Calculated properties

compound & system & theory & remark & result \\
\hline
a Ga dangling bond (backed by two As and one O) with added SH near the interface of Al2O3 on Ga-terminated GaAs(001) & 0.7 Å into the GaAs from interface 1, the upper cation-terminated (001) face of GaAs against Al2O3 & r2SCAN meta-GGA & one site in one model; the site was built around H, so may be tight; a lower structure may be missing; the passivant also bonds to other atoms; not checked against measurements & energy released on binding a free SH radical (positive if bound), charge 0 throughout 2.77 eV; E_b (positive = bound) vs. free SH radical, E_F = E_VBM of GaAs 1.99 eV; E_b relative to an isolated SH radical (positive if bound), E_F at midgap of GaAs 2.42 eV; binding energy (positive if bound) relative to a free SH radical, Fermi level at the CBM of GaAs 2.77 eV \\
Si dangling bond (backed by three O) with added SH near the interface of SiO2 on Si(110) & a-SiO2 side of interface 2, d = 4.3 Å & HISS & one site in one model; the site was built around H, so may be tight; a lower structure may be missing; not checked against measurements & energy released on binding a free SH radical (positive if bound), charge 0 throughout 3.74 eV; E_b(SH) relative to the isolated SH radical, E_b > 0 if bound, E_F = E_V of Si 2.66 eV; ΔE_b (positive if bound) vs. free •SH, E_F = (E_VBM + E_CBM)/2 of Si 3.36 eV; ΔE_b (positive if bound) vs. free •SH, E_F = E_c of Si 3.74 eV \\
As dangling bond (backed by one Al, one Ga and one In) with added SH near the interface of Al2O3 on As-terminated In0.5Ga0.5As(001) & within In0.5Ga0.5As at 0.8 Å from interface 2, formed by Al2O3 and the lower In0.5Ga0.5As(001) surface terminated by arsenic & HSE06 hybrid DFT & one site in one model; the carrier is trapped on other atoms nearby; the site was built around H, so may be tight; a lower structure may be missing; the passivant also bonds to other atoms; includes a wider rearrangement of the stack; a nearby site is lower; a lower state of another sort isn't counted; not checked against measurements & energy released on binding a free SH radical (positive if bound), charge 0 throughout 1.97 eV \\